{"compound": "YNiF6", "space_group": "P-1, triclinic", "method": "r2SCAN+U", "electron effective mass for density of states calculations [m₀]": 4.1, "CB effective density of states at 300 K [cm⁻³]": 2.1e+20, "opposite-spin CB edge relative to the overall CB minimum [eV]": 1.45, "hole mass [m₀]": 2.8, "hole DOS effective mass [m₀]": 5.7, "Nv at 300 K [cm⁻³]": 3.4e+20}
{"compound": "K3ErSc2Te6", "space_group": "C2/m, monoclinic", "method": "r2SCAN+rVV10", "electron effective mass for density of states calculations [m₀]": 1.8, "CB effective density of states at 300 K [cm⁻³]": 5.9e+19, "ΔE to next CB [eV]": 0.12, "hole mass [m₀]": 0.46, "hole DOS effective mass [m₀]": 0.93, "Nv at 300 K [cm⁻³]": 2.2e+19}
{"compound": "Fr5CuO2Se", "space_group": "P4/mmm, tetragonal", "method": "r2SCAN+rVV10", "electron effective mass for density of states calculations [m₀]": 0.44, "CB effective density of states at 300 K [cm⁻³]": 7.4e+18, "ΔE to next CB [eV]": 1.36, "hole mass [m₀]": 2.5, "hole DOS effective mass [m₀]": 11, "Nv at 300 K [cm⁻³]": 8.6e+20}
{"compound": "orthorhombic NdCrO3", "method": "r2SCAN+U", "electron effective mass for density of states calculations [m₀]": 3.2, "CB effective density of states at 300 K [cm⁻³]": 1.4e+20, "energy separation to the next conduction band of the same spin [eV]": 0.00, "hole mass [m₀]": 4.0, "hole DOS effective mass [m₀]": 7.3, "Nv at 300 K [cm⁻³]": 4.9e+20}